DFT results

[PBEsol+DMFT] Mo2VSe6 (Cm): largest local d moment surviving at long times in the paramagnet = 0.431 Bohr magnetons, maximum short-time (τ = 0) d-shell moment = 1.867 Bohr magnetons, ratio of the quasiparticle effective mass to the band mass = 1.335
[PBEsol+DMFT] Heusler FeCo2Ge (Fm-3m), Mn substituting for Ge, 1 in 8: largest local d moment surviving at long times in the paramagnet = 3.535 Bohr magnetons, maximum short-time (τ = 0) d-shell moment = 3.698 Bohr magnetons
[PBEsol+DMFT] β-LiFePO4: largest local d moment surviving at long times in the paramagnet = 3.865 Bohr magnetons, maximum short-time (τ = 0) d-shell moment = 3.882 Bohr magnetons
[PBEsol+DMFT] Mn3FeCo4 (P4/mmm, no. 123): largest local d moment surviving at long times in the paramagnet = 3.300 Bohr magnetons, maximum short-time (τ = 0) d-shell moment = 3.515 Bohr magnetons
[PBEsol+DMFT] HfCoAl2 (P4/mmm, no. 123), Ta atom occupying a Hf lattice site, substitution level 1/8: largest local d moment surviving at long times in the paramagnet = 0.315 Bohr magnetons, maximum short-time (τ = 0) d-shell moment = 1.351 Bohr magnetons
[PBEsol+DMFT] (001)-oriented Mn5Co6Si surface (Immm, no. 71), 17.8 Å slab: largest local d moment surviving at long times in the paramagnet = 3.691 Bohr magnetons, maximum short-time (τ = 0) d-shell moment = 3.822 Bohr magnetons
[PBEsol+DMFT] VFe4Au (F-43m, no. 216), Ta atom occupying a vanadium lattice site, substitution level 1/4: largest local d moment surviving at long times in the paramagnet = 1.236 Bohr magnetons, maximum short-time (τ = 0) d-shell moment = 2.102 Bohr magnetons
[PBEsol+DMFT] NbCo4Ni (F-43m, no. 216): largest local d moment surviving at long times in the paramagnet = 0.507 Bohr magnetons, maximum short-time (τ = 0) d-shell moment = 1.756 Bohr magnetons
[PBEsol+DMFT] Co2P (P-62m), Zn substituting for Co (4-fold site), 1 in 18: largest local d moment surviving at long times in the paramagnet = 0.542 Bohr magnetons, maximum short-time (τ = 0) d-shell moment = 1.478 Bohr magnetons
[PBEsol+DMFT] NiSbAs (Pmn21), (100) surface, 9.3 Å film: largest local d moment surviving at long times in the paramagnet = 0.093 Bohr magnetons, maximum short-time (τ = 0) d-shell moment = 1.001 Bohr magnetons, ratio of the quasiparticle effective mass to the band mass = 1.131
[PBEsol+DMFT] (11-20)-oriented PtFeO2 surface (R-3m, no. 166), 5.6 Å slab: largest local d moment surviving at long times in the paramagnet = 4.716 Bohr magnetons, maximum short-time (τ = 0) d-shell moment = 4.744 Bohr magnetons
[PBEsol+DMFT] LaFeIn5 (P4/mmm, no. 123), Pb atom occupying an In lattice site (12-fold site), substitution level 1/20 (remark: not the ground state): largest local d moment surviving at long times in the paramagnet = 1.496 Bohr magnetons, maximum short-time (τ = 0) d-shell moment = 2.191 Bohr magnetons
[PBEsol+DMFT] (100)-oriented FeCoSn4 surface (I422, no. 97), 6.3 Å slab: largest local d moment surviving at long times in the paramagnet = 1.335 Bohr magnetons, maximum short-time (τ = 0) d-shell moment = 2.024 Bohr magnetons, ratio of the quasiparticle effective mass to the band mass = 2.356
[PBEsol+DMFT] (111)-oriented Cs2MnBr6 surface (Fm-3m, no. 225), 12.2 Å slab: largest local d moment surviving at long times in the paramagnet = 3.444 Bohr magnetons, maximum short-time (τ = 0) d-shell moment = 3.643 Bohr magnetons
[PBEsol+DMFT] NiCuTe (P4/nmm, no. 129): largest local d moment surviving at long times in the paramagnet = 0.068 Bohr magnetons, maximum short-time (τ = 0) d-shell moment = 0.933 Bohr magnetons, ratio of the quasiparticle effective mass to the band mass = 1.246
[PBEsol+DMFT] Mn2Ga5 (P4/mbm): largest local d moment surviving at long times in the paramagnet = 2.208 Bohr magnetons, maximum short-time (τ = 0) d-shell moment = 2.779 Bohr magnetons
[PBEsol+DMFT] MoPt2Si3 (Pmc21), W substituting for Mo, 1 in 4: largest local d moment surviving at long times in the paramagnet = 0.061 Bohr magnetons, maximum short-time (τ = 0) d-shell moment = 1.678 Bohr magnetons
[PBEsol+DMFT] CoPtCu (P4mm, no. 99): largest local d moment surviving at long times in the paramagnet = 1.472 Bohr magnetons, maximum short-time (τ = 0) d-shell moment = 1.824 Bohr magnetons, ratio of the quasiparticle effective mass to the band mass = 3.489
[PBEsol+DMFT] Cs5Nb2S4Cl9 (Immm, no. 71), Zr atom occupying a Nb lattice site, substitution level 1/4: largest local d moment surviving at long times in the paramagnet = 0.750 Bohr magnetons, maximum short-time (τ = 0) d-shell moment = 1.664 Bohr magnetons
[PBEsol+DMFT] Cu3FeSe4 (P-43m, no. 215), neutral Fe vacancy, calculated in a cell of 32 atoms: largest local d moment surviving at long times in the paramagnet = 2.438 Bohr magnetons, maximum short-time (τ = 0) d-shell moment = 2.755 Bohr magnetons
[PBEsol+DMFT] Ta2NbAg6 (R-3m, no. 166): largest local d moment surviving at long times in the paramagnet = 0.139 Bohr magnetons, maximum short-time (τ = 0) d-shell moment = 1.787 Bohr magnetons, ratio of the quasiparticle effective mass to the band mass = 1.062
[PBEsol+DMFT] Cu2AgNi3O6 (C2/m, no. 12): largest local d moment surviving at long times in the paramagnet = 1.476 Bohr magnetons, maximum short-time (τ = 0) d-shell moment = 1.700 Bohr magnetons, ratio of the quasiparticle effective mass to the band mass = 3.412
[PBEsol+DMFT] LiSr3Ru2O9 (P-3, no. 147): largest local d moment surviving at long times in the paramagnet = 1.238 Bohr magnetons, maximum short-time (τ = 0) d-shell moment = 2.030 Bohr magnetons
[PBEsol+DMFT] Sc6MnBi2 (P-62m, no. 189), Si atom occupying a Bi lattice site, 25% Si doping: largest local d moment surviving at long times in the paramagnet = 0.431 Bohr magnetons, maximum short-time (τ = 0) d-shell moment = 2.326 Bohr magnetons
[PBEsol+DMFT] LiNi2IO6 (R3, no. 146): largest local d moment surviving at long times in the paramagnet = 1.882 Bohr magnetons, maximum short-time (τ = 0) d-shell moment = 1.918 Bohr magnetons
[PBEsol+DMFT] spinel Ni2GeO4, Nb atom occupying a Ge lattice site, substitution level 1/4: largest local d moment surviving at long times in the paramagnet = 1.872 Bohr magnetons, maximum short-time (τ = 0) d-shell moment = 1.907 Bohr magnetons
[PBEsol+DMFT] CrRh2Co (I4/mmm, no. 139), neutral Rh on the Cr site, calculated in a cell of 32 atoms: largest local d moment surviving at long times in the paramagnet = 1.615 Bohr magnetons, maximum short-time (τ = 0) d-shell moment = 2.643 Bohr magnetons
[PBEsol+DMFT] Mn2Rh3Ge (P-3m1, no. 164): largest local d moment surviving at long times in the paramagnet = 3.881 Bohr magnetons, maximum short-time (τ = 0) d-shell moment = 3.993 Bohr magnetons
[PBEsol+DMFT] WNi2 (Immm, no. 71): largest local d moment surviving at long times in the paramagnet = 0.054 Bohr magnetons, maximum short-time (τ = 0) d-shell moment = 1.046 Bohr magnetons, ratio of the quasiparticle effective mass to the band mass = 1.206
[PBEsol+DMFT] Nb3CrAl2C2 (P3m1, no. 156): largest local d moment surviving at long times in the paramagnet = 0.385 Bohr magnetons, maximum short-time (τ = 0) d-shell moment = 1.991 Bohr magnetons
[PBEsol+DMFT] (101)-oriented CrPt surface (P4/mmm, no. 123), 8.7 Å slab (remark: not the ground state): largest local d moment surviving at long times in the paramagnet = 3.860 Bohr magnetons, maximum short-time (τ = 0) d-shell moment = 4.032 Bohr magnetons
[PBEsol+DMFT] RuFeSi (Cmcm), (100) surface, 3.8 Å film: largest local d moment surviving at long times in the paramagnet = 1.475 Bohr magnetons, maximum short-time (τ = 0) d-shell moment = 2.235 Bohr magnetons, ratio of the quasiparticle effective mass to the band mass = 2.620